r²SCAN predicts that neutral titanium on the indium site in MgTi4InC2 in P-6m2 (supercell of 32 atoms) has a density of states within about 0.4 eV of the Fermi level of 0.655 states/eV per atom.
PBEsol+DMFT gives Ti5Rh3 in Im-3m a largest lasting moment of a d shell in the paramagnet of 0.409 μB and a largest instantaneous moment of a d shell of 1.710 μB.
HSE predicts that the Ag3AsSe4 (100) surface in Pmn21 (4.0-Å-thick slab) has a surface energy of 0.3 J/m2.
r²SCAN predicts that SrMgCu2Si2 in P-3m1 has a lattice constant a of 4.163 Å and a lattice constant c of 7.292 Å.
HSE12s gives Ti3TaNb2Ru6 in P-3m1 a density of states within about 0.4 eV of the Fermi level of 0.638 states/eV per atom.
WC gives a (100) film of CaIrSn (about 11 Å thick (on the ordered crystal's own axes)) a density of states within about 0.2 eV of the Fermi level of 0.601 states/eV per atom.
BEEF-vdW predicts that the Pb2CdSnTe4 (110) surface in P4mm (15.8-Å-thick slab) has a density of states within about 0.2 eV of the Fermi level of 0.076 states/eV per atom.
r²SCAN gives a neutral Ti interstitial in Ti9VSi6 in P312 (32-atom cell) a density of states within about 0.4 eV of the Fermi level of 0.653 states/eV per atom.
WC gives the (101) surface of NbPd2Al3 in P4/mmm (14.1 Å film) (remark: doubtful: it includes the strain energy of another functional's geometry) a surface energy of 1.9 J/m2.
DFT-LDA gives the (100) surface of ZrMn2B2 in I4/mmm (11.8 Å film) a net moment of 0.6 μB/atom.
rMS-RPBEl predicts that the (001) surface of La3GeS2 in Immm (12.5 Å film) has a density of states within about 0.2 eV of the Fermi level of 0.347 states/eV per atom.
HSE predicts that tin-site lead (site 2 of 2) in SnF3 in Fm-3m (1 in every 8 substituted) has a calculated widest gap near the Fermi level of 3.946 eV and a calculated gap between filled and empty levels of 3.946 eV.
PET-OMAD-S (machine-learned potential) gives Ta3C2 in R-3c an energy of formation of -0.7 eV/atom.
PET-MAD-S 1.6 (machine-learned potential) predicts that MgPb2SnSe4 in C2/m has an energy of formation of -0.8 eV/atom.
AM05 gives a neutral Ca vacancy in Ca2Pt3PdGe4 in P-4m2 (30-atom cell, from the pure elements) (remark: doubtful: it includes the strain energy of another functional's geometry) a defect formation energy of 3.5 eV.
GGA-PBEsol predicts that the TiNb2Mo (110) surface in Fm-3m (6.8-Å-thick slab) has a work function of 4.6 eV.